When the carbon–silicon complex (C$_\text{O}$–Si$_\text{Hf}$) in HZO (HfZrO$_4$) in Pc (polar orthorhombic phase, Hf and Zr in alternate (001) planes, charge +1, spin 1/2, on the O site with 2 Hf and 1 Zr at a mean 2.11 Å, about C1 symmetry, nucleus: C with 1 O at 1.44 Å, 1 Si at 1.85 Å and 1 Zr at 2.45 Å, part of the defect and with the most spin) is calculated with PBEsol on HSE06 geometries, the isotropic ¹³C hyperfine coupling constant is 80.0 MHz, the ¹³C anisotropic hyperfine parameter b (A∥ = a + 2b) is 63.6 MHz and the integrated spin magnetization in the atom's Voronoi volume is 0.692 electrons. When the removal of one surface atom as H2O(g) on fluorinated monoclinic HfO$_2$(001) with 7.6 bridging fluorine atoms per nm², after adsorbing 3.8 HF molecules per nm² (cell area 1.05 nm²) is calculated with HSE06//r2SCAN+rVV10 (remark: not checked against measurements; an upper bound; the starting surface has a lower form), the energy of removal at the most favourable site found, using surface ligands where any are needed is 1.69 eV. When the reaction [Al(H$_2$O)$_6$]³⁺ + C$_9$H$_6$NO⁻ ⇌ [Al(C$_9$H$_6$NO)(H$_2$O)$_4$]²⁺ + 2 H$_2$O in aqueous solution (ligand, in any protonation state: 8-hydroxyquinolinate) is calculated with LC-ωPBE-D3(BJ)/SMD//B3LYP-D4 with no outer waters (remark: the same calculation in ωB97M-V/SMD missed its lab check; the method's mean absolute error on like measurements is 10.4 log units), the base-10 logarithm of the binding constant K at 25 °C is 26.1. When Be on Si's site next to interstitial F in 4H-SiC in P63mc (4H polytype, charge 0, spin 1/2, on the hexagonal site of Si, about Cs symmetry, nucleus: Si with 4 C at 1.85 to 1.91 Å, 1.85 Å from the atom with the most spin, mean of 2 alike) is calculated with r2SCAN on HSE06 geometries (remark: the isotropic part lacks core polarization), the A$_{iso}$(²⁹Si) is 29.9 MHz and the anisotropic HF interaction constant b for ²⁹Si (defined by A∥ = a + 2b) is 0.48 MHz.